DFT results

r2SCAN+rVV10 with HSE06 band edges predicts that a Zn-on-Se antisite in ZnMgSe<sub>2</sub> (No. 33) (4a site at x = 0.07, y = 0.62, z = 0.37, growth conditions giving the lowest defect formation energy) (remark: further charges may be stable) has a formation energy E<sub>f</sub> of the defect with charge +2 for a Fermi level at the top of the valence band of 0.03 eV, a formation energy E<sub>f</sub> of the defect with charge +1 for a Fermi level at the top of the valence band of 1.47 eV, a formation energy E<sub>f</sub> of the defect with charge 0 for a Fermi level at the top of the valence band of 3.35 eV, a formation energy E<sub>f</sub> of the defect with charge -1 for a Fermi level at the top of the valence band of 6.01 eV and a formation energy E<sub>f</sub> of the defect with charge -2 for a Fermi level at the top of the valence band of 9.38 eV.

r2SCAN gives Ni<sub>2</sub>SrSi<sub>2</sub> (110) (No. 63) (top layer 2 Si, then SrNi<sub>2</sub>) a γ<sub>surf</sub> of 1.33 J/m^2.

r2SCAN predicts that In<sub>4</sub>MgSc<sub>3</sub> (101) (No. 139) (top layer half a plane of Mg, then In) has a local magnetic moment of the topmost Sc atoms of 0.15 μB.

r2SCAN gives HfCa<sub>6</sub>O<sub>8</sub> (210) (No. 225) (top layer HfO<sub>2</sub> (out of Ca<sub>2</sub>HfO<sub>2</sub>), then O, from the bulk band edges) an ionisation energy of 5.45 eV.

r2SCAN gives the (11-21) surface of ScRhAs (P-62m) (ending in 2 As over 2 Sc) a vacuum work function of 3.95 eV.

r2SCAN with HSE06 band edges gives N on O's site in akimotoite (MgSiO3) (R-3) a number of singly occupied orbitals in the +3 charge state of 0.00, a number of singly occupied orbitals in the +2 charge state of 1, a number of singly occupied orbitals in the 0 charge state of 1 and a number of singly occupied orbitals in the -1 charge state of 0.00.

r2SCAN predicts that CrB-type YGe (110) (top layer Y, then Ge) has a displacement of surface yttrium atoms away from the middle of the slab of -0.23 Å.

PBE0 gives the Lu-Mg pair (Lu<sub>Hf</sub>–Mg<sub>Hf</sub>) in monoclinic HfO<sub>2</sub> (remark: the host may rearrange around Lu_Hf–Mg_Hf(+1); the host may rearrange around Mg_Hf(+1)) a complex binding energy for (Lu<sub>Hf</sub>–Mg<sub>Hf</sub>)[+] from Lu<sub>Hf</sub>[0] + Mg<sub>Hf</sub>[+] (positive = bound) of 0.58 eV.

r2SCAN gives Rb<sub>2</sub>C<sub>2</sub>O<sub>4</sub> (021) (No. 55) (top layer O, then Rb, from the bulk band edges) an E<sub>vac</sub> − E<sub>CBM</sub> of 1.98 eV.

r2SCAN with HSE06 band edges gives C on the Si site in Rh<sub>2</sub>BaSi<sub>9</sub> (No. 15) (Wyckoff position 4e (0, 0.75, 0.25), at the chemical potential limit most favorable to the defect) an E<sub>form</sub> (E<sub>F</sub> at midgap) of 2.08 eV.

r2SCAN with HSE06 band edges predicts that O on the F site in YCN<sub>2</sub>F (No. 11) (remark: further charges may be stable) has a (0/−) defect level above the top of the valence band of 1.00 eV and a (0/−) defect level below the bottom of the conduction band of 3.56 eV.

r2SCAN predicts that AlCo<sub>2</sub>Ta<sub>2</sub>Sb (101) (No. 122) (top layer half a plane of Co, then TaSb, Co and TaAl) has a vacuum work function of 4.20 eV.

r2SCAN+rVV10 with HSE06 band edges gives F on the S site in BPS<sub>4</sub> (No. 23) (at the defect's most favorable μ limit) a formation energy E<sub>f</sub> of the defect with charge +1 for a Fermi level at the top of the valence band of 0.47 eV, a formation energy E<sub>f</sub> of the defect with charge 0 for a Fermi level at the top of the valence band of 1.49 eV and a formation energy E<sub>f</sub> of the defect with charge -1 for a Fermi level at the top of the valence band of 3.15 eV.

r2SCAN gives F on O's site next to interstitial H in cubic Sc2O3 (Ia-3) a metastable (2+/+) defect level above the top of the valence band of 4.20 eV and a metastable (+/0) defect level above the top of the valence band of 1.14 eV.

r2SCAN gives Bi<sub>2</sub>Ni<sub>2</sub>ZrMg (110) (No. 122) (top layer Bi2Ni2ZrMg, then Bi2Ni2ZrMg, from the bulk band edges) an ionisation energy of 3.87 eV.

r2SCAN predicts that migration of the Pd interstitial in θ-Al<sub>2</sub>O<sub>3</sub> (net charge 0) has a migration energy barrier along the [0 1 0] direction of 0.28 eV, an upper-bound migration energy E<sub>m</sub> parallel to the (2 0 -1) plane of 2.76 eV and an activation barrier for 3D migration (upper bound) of 2.85 eV.